Calculated properties

Task: estimate the r2SCAN shifted to the HSE06 gap result for Li2SrCrN3 in Pbca.
Answer: n(0) 2.41, ε<sub>∞</sub> 5.79, 589 nm refractive index 2.60, zero-frequency electronic birefringence Δn(0) 0.109, optical anisotropy Δn (589 nm) 0.074 and direct absorption edge (α = 1 μm⁻¹) 2.44 eV

Task: estimate the DFT-r2SCAN result for Y<sub>3</sub>RuAl<sub>3</sub> in C2/m, #12.
Answer: volume-specific absorption cross-section σ<sub>abs</sub>/V of a small sphere in H₂O (400–700 nm) 20 μm²/μm³ and volume-specific absorption cross-section σ<sub>abs</sub>/V of a small sphere in H₂O (700–1350 nm) 5.9 μm²/μm³

Task: estimate the DFT-r2SCAN result for Cu5In in C2/m.
Answer: average Bader volume of Cu 12.5 Å³ and average Bader volume of In 15.9 Å³

Task: estimate the r2SCAN+rVV10 result for SrGa<sub>2</sub>I<sub>4</sub> in C2/m, #12.
Answer: electron effective mass m<sub>e</sub>* along the b direction 0.28 m0, electron effective mass m<sub>e</sub>* at 8° from c 0.42 m0 and m<sub>e</sub>* at 8° from the (100) plane normal 0.91 m0

Task: estimate the DFT-r2SCAN result for Pu3Al in Pm-3m.
Answer: μ_0M_s 2.04 T and spin polarisation at the Fermi level 9 %

Task: estimate the DFT-HSE06 result for CoMn2O6 in Cmce.
Answer: calculated lowest direct bandgap 2.85 eV

Q: What does DFT-r2SCAN give for SrGeV2O8 in C2/c?
A: The E<sub>hull</sub> is 0.0 meV/atom, the atomization energy per atom is 5.72 eV/atom and the density ρ is 3.93 g/cc.

Task: estimate the DFT-r2SCAN result for Sr<sub>3</sub>Pd<sub>3</sub>Si in C2/m, #12.
Answer: average partial charge on strontium by Bader partitioning 1.31 e, average partial charge on palladium by Bader partitioning -1.31 e and average partial charge on silicon by Bader partitioning -0.02 e

Q: What does DFT-r2SCAN give for LiCuCO<sub>3</sub> in Ibca, #73?
A: The average partial charge on lithium by Bader partitioning is 0.91 e, the average partial charge on copper by Bader partitioning is 0.63 e, the average partial charge on carbon by Bader partitioning is 2.36 e and the average partial charge on oxygen by Bader partitioning is -1.30 e.

Q: What does DFT-r2SCAN give for Y2RhPt in Amm2?
A: The volume-specific absorption cross-section σ<sub>abs</sub>/V of a small sphere in H₂O (400–700 nm) is 15 μm²/μm³ and the volume-specific absorption cross-section σ<sub>abs</sub>/V of a small sphere in H₂O (700–1350 nm) is 5.0 μm²/μm³.

Q: What does r2SCAN+U give for Cs<sub>2</sub>PuF<sub>6</sub> in P-3m1, #164?
A: The nearest-neighbour Pu–F distance is 2.16 Å and the nearest-neighbour Cs–F distance is 3.06 Å.

Q: What does DFT-r2SCAN give for YCoSn<sub>3</sub> in I4mm, #107?
A: The volume-specific absorption cross-section σ<sub>abs</sub>/V of a small sphere in H₂O (400–700 nm) is 12 μm²/μm³ and the volume-specific absorption cross-section σ<sub>abs</sub>/V of a small sphere in H₂O (700–1350 nm) is 3.6 μm²/μm³.